{"formula": "Na6BeO4", "sg": "#186", "xc": "r²SCAN", "distance to the next valence band [eV]": 0.00}
{"formula": "Na3PaGe2Te6", "sg": "C2/m", "xc": "r²SCAN+rVV10", "distance to the next valence band [eV]": 0.23}
{"formula": "K8P2Po", "sg": "#71", "xc": "r²SCAN+rVV10", "distance to the next valence band [eV]": 0.00}
{"formula": "Sc2O2Se", "sg": "#194", "xc": "r²SCAN", "distance to the next valence band [eV]": 0.00}
{"formula": "metavariscite (AlPO4·2H2O)", "xc": "r²SCAN", "distance to the next valence band [eV]": 0.00}
{"formula": "C16H15ClN4O2", "sg": "P-1", "xc": "r²SCAN+rVV10", "distance to the next valence band [eV]": 0.18}
{"formula": "KCdB3O6", "sg": "#15", "xc": "r²SCAN", "distance to the next valence band [eV]": 0.01}
{"formula": "GeTe2O6", "sg": "#15", "xc": "r²SCAN", "distance to the next valence band [eV]": 0.32}
{"formula": "Rb2AgNbSe4", "sg": "#70", "xc": "r²SCAN+rVV10", "distance to the next valence band [eV]": 0.00}
{"formula": "BaPdF4", "sg": "#140", "xc": "r²SCAN", "distance to the next valence band [eV]": 0.00}
{"formula": "Ba3Lu2WO9", "sg": "#164", "xc": "r²SCAN", "distance to the next valence band [eV]": 0.00}
{"formula": "Li2HgGeSe4", "sg": "#121", "xc": "r²SCAN+rVV10", "distance to the next valence band [eV]": 0.00}
{"formula": "C13H7Cl3O2", "sg": "#2", "xc": "r²SCAN+rVV10", "distance to the next valence band [eV]": 0.08}
{"formula": "C9H15N5O3", "sg": "#2", "xc": "r²SCAN+rVV10", "distance to the next valence band [eV]": 0.14}
{"formula": "PdIn10S10", "sg": "#55", "xc": "r²SCAN+rVV10", "distance to the next valence band [eV]": 0.00}
{"formula": "RbNa2Ag3Sb2", "sg": "#166", "xc": "r²SCAN+rVV10", "distance to the next valence band [eV]": 0.00}